Compound, Symmetry, Theory, Result
KBaTaO4, I4mm, r2SCAN, mean Bader charge (K) 0.83 e; mean Bader charge (Ba) 1.57 e; mean Bader charge (Ta) 2.99 e; mean Bader charge (O) -1.35 e
Zn2Rh3Ta, "Cmmm, No. 65", r2SCAN, mean Bader charge (Ta) 1.56 e; mean Bader charge (Rh) -0.78 e; mean Bader charge (Zn) 0.39 e
RhBaAsF, "P4/nmm, No. 129", r2SCAN, mean Bader charge (Ba) 1.54 e; mean Bader charge (Rh) -0.27 e; mean Bader charge (As) -0.41 e; mean Bader charge (F) -0.86 e
InIrMg, "Fddd, No. 70", r2SCAN, mean Bader charge (Mg) 1.53 e; mean Bader charge (Ir) -1.93 e; mean Bader charge (In) 0.40 e
Ga3CuZr2, "Fmmm, No. 69", r2SCAN, mean Bader charge (Zr) 1.39 e; mean Bader charge (Cu) -0.67 e; mean Bader charge (Ga) -0.70 e
ZrAu3Al2, P63/mmc, r2SCAN, mean Bader charge (Zr) 1.70 e; mean Bader charge (Au) -1.70 e; mean Bader charge (Al) 1.70 e
Mg4Y3Sr, "P4/mmm, No. 123", r2SCAN, mean Bader charge (Sr) 1.12 e; mean Bader charge (Y) 0.93 e; mean Bader charge (Mg) -0.97 e
PbLiKSe2, "C2/m, No. 12", r²SCAN+rVV10, mean Bader charge (K) 0.80 e; mean Bader charge (Li) 0.87 e; mean Bader charge (Pb) 0.81 e; mean Bader charge (Se) -1.24 e
La6Bi2Te3S, C2/m, r²SCAN+rVV10, mean Bader charge (La) 1.51 e; mean Bader charge (Bi) -1.61 e; mean Bader charge (Te) -1.40 e; mean Bader charge (S) -1.66 e
GaIn6, "C2/m, No. 12", r2SCAN, mean Bader charge (In) 0.03 e; mean Bader charge (Ga) -0.18 e
Am2ZnBaS5, "I4/mcm, No. 140", r2SCAN, mean Bader charge (Ba) 1.52 e; mean Bader charge (Zn) 0.93 e; mean Bader charge (Am) 1.74 e; mean Bader charge (S) -1.19 e
GaCu7Ca2, "P-4m2, No. 115", r2SCAN, mean Bader charge (Ca) 1.41 e; mean Bader charge (Cu) -0.40 e; mean Bader charge (Ga) -0.03 e
Ba4Pd2Cu, Cm, r2SCAN, mean Bader charge (Ba) 0.99 e; mean Bader charge (Pd) -1.43 e; mean Bader charge (Cu) -1.09 e
CaSn2O4, Imma, r2SCAN, mean Bader charge (Ca) 1.61 e; mean Bader charge (Sn) 1.93 e; mean Bader charge (O) -1.37 e
SrCuZn2Al, Imm2, r2SCAN, mean Bader charge (Sr) 1.36 e; mean Bader charge (Cu) -1.11 e; mean Bader charge (Zn) -0.50 e; mean Bader charge (Al) 0.75 e
CrCs3F6, "C2/m, No. 12", r²SCAN+U, mean Bader charge (Cs) 0.92 e; mean Bader charge (Cr) 2.05 e; mean Bader charge (F) -0.80 e
PuKCl6, "C2/m, No. 12", r²SCAN+rVV10, mean Bader charge (K) 0.91 e; mean Bader charge (Pu) 2.26 e; mean Bader charge (Cl) -0.53 e
Ca4Sb2O, "P21/m, No. 11", r²SCAN+rVV10, mean Bader charge (Ca) 1.42 e; mean Bader charge (Sb) -2.09 e; mean Bader charge (O) -1.48 e
Pa2CeRb3Te6, "C2/m, No. 12", r²SCAN+rVV10, mean Bader charge (Rb) 0.77 e; mean Bader charge (Ce) 1.63 e; mean Bader charge (Pa) 1.80 e; mean Bader charge (Te) -1.26 e
OsLuBa2O6, "Fm-3m, No. 225", r2SCAN, mean Bader charge (Ba) 1.58 e; mean Bader charge (Lu) 2.17 e; mean Bader charge (Os) 2.34 e; mean Bader charge (O) -1.28 e
KLiIrBr6, P-31c, r²SCAN+rVV10, mean Bader charge (K) 0.85 e; mean Bader charge (Li) 0.90 e; mean Bader charge (Ir) 0.86 e; mean Bader charge (Br) -0.44 e
V2NaSbO8, "C2/m, No. 12", r2SCAN, mean Bader charge (Na) 0.91 e; mean Bader charge (V) 2.28 e; mean Bader charge (Sb) 3.16 e; mean Bader charge (O) -1.08 e
UInCl6, "R-3, No. 148", r²SCAN+U, mean Bader charge (In) 0.89 e; mean Bader charge (U) 2.53 e; mean Bader charge (Cl) -0.57 e
Au4Y3Si4, "Immm, No. 71", r2SCAN, mean Bader charge (Y) 1.80 e; mean Bader charge (Au) -1.39 e; mean Bader charge (Si) 0.04 e
alluaudite-type NaCdIn2P3O12, -, r2SCAN, mean Bader charge (Na) 0.90 e; mean Bader charge (Cd) 1.44 e; mean Bader charge (In) 2.11 e; mean Bader charge (P) 3.88 e; mean Bader charge (O) -1.52 e
Ga2Pt4Sr3, "C2/m, No. 12", r2SCAN, mean Bader charge (Sr) 1.40 e; mean Bader charge (Pt) -1.25 e; mean Bader charge (Ga) 0.42 e
InAuSm, "P-62m, No. 189", r2SCAN, mean Bader charge (Sm) 1.57 e; mean Bader charge (Au) -1.56 e; mean Bader charge (In) -0.02 e
RbAgTc2O8, C2/m, r2SCAN, mean Bader charge (Rb) 0.92 e; mean Bader charge (Ag) 0.84 e; mean Bader charge (Tc) 2.57 e; mean Bader charge (O) -0.86 e
HgN2F2, "C2/m, No. 12", r²SCAN+rVV10, mean Bader charge (Hg) 1.34 e; mean Bader charge (N) 0.00 e; mean Bader charge (F) -0.67 e
Pt5PdP, "P4/mmm, No. 123", r2SCAN, mean Bader charge (Pd) 0.11 e; mean Bader charge (Pt) -0.11 e; mean Bader charge (P) 0.45 e
Sc5SiS5, "C2/m, No. 12", r2SCAN, mean Bader charge (Sc) 1.73 e; mean Bader charge (Si) -1.82 e; mean Bader charge (S) -1.37 e
SnLa4SbSe2, "P2/m, No. 10", r²SCAN+rVV10, mean Bader charge (La) 1.57 e; mean Bader charge (Sn) -1.75 e; mean Bader charge (Sb) -1.66 e; mean Bader charge (Se) -1.43 e